Calculations on a complex of substitutional zirconium on the aluminum site and substitutional oxygen on the nitrogen site in wurtzite AlN (charge 0, spin 1, about Cs symmetry, nucleus: Al with 1 O at 1.82 Å and 3 N at 1.85 to 1.88 Å, 3.21 Å from the atom with the most spin, mean of 2 alike) with hybrid DFT (HSE06) (remark: the ground state is unsure; the isotropic part lacks core polarization) yield a principal ²⁷Al hyperfine coupling of smallest magnitude of 4.27 MHz, a principal ²⁷Al hyperfine coupling of second-largest magnitude of 4.99 MHz and a largest-magnitude principal value of the ²⁷Al hyperfine tensor of 6.11 MHz.